- one H atom replacing one Si atom 5.3 Å under the Si-terminated (021) face of ZrSi₂, axes c < a < b, H sits at the side of the vacancy, whose formation is included: rev-vdW-DF2 perpendicular height of hydrogen measured from the outermost atoms of the clean surface -4.66 angstrom, off-site displacement of H 1.08 angstrom, d_min(H–Si) 1.66 angstrom, partial charge on H from Bader analysis -0.56 e, maximum host-atom displacement 0.10 angstrom
- subsurface interstitial H under the Mo/Si-terminated tetragonal MoSi2(110) surface, the most weakly bound atom of an adsorbed layer of 9.3 H atoms/nm² (5 per cell), with the others left on the surface, most stable site up to 2.15 Å deep: rev-vdW-DF2 perpendicular height of hydrogen measured from the outermost atoms of the clean surface -0.70 angstrom, d_min(H–Si) 1.72 angstrom, d_min(H–Mo) 1.76 angstrom, shortest distance from this hydrogen atom to another hydrogen atom of the layer 2.47 angstrom, partial charge on H from Bader analysis -0.58 e
- H in place of one Si atom 0.4 Å below the Si-terminated TaSi2(10-12) surface, H sits at the side of the vacancy, whose formation is included: rev-vdW-DF2 perpendicular height of hydrogen measured from the outermost atoms of the clean surface -0.33 angstrom, off-site displacement of H 1.68 angstrom, d_min(H–Ta) 1.96 angstrom, partial charge on H from Bader analysis -0.49 e, maximum host-atom displacement 0.16 angstrom
- H-doped Ru(10-10) (one substitutional H in the topmost layer), vacancy formation included, H at the side of the vacancy: rev-vdW-DF2 (remark: metastable, as the impurity lies lower away from the site) perpendicular height of hydrogen measured from the outermost atoms of the clean surface 0.64 angstrom, off-site displacement of H 1.73 angstrom, d_min(H–Ru) 1.80 angstrom, partial charge on H from Bader analysis -0.22 e, maximum host-atom displacement 0.07 angstrom
- H_ad on the (0001) face of Ti, H coverage 1.9 atoms/nm², lowest-energy site: rev-vdW-DF2 (remark: magnetic, but relaxed without spin) perpendicular height of hydrogen measured from the outermost atoms of the clean surface 1.10 angstrom, d_min(H–Ti) 1.96 angstrom, partial charge on H from Bader analysis -0.67 e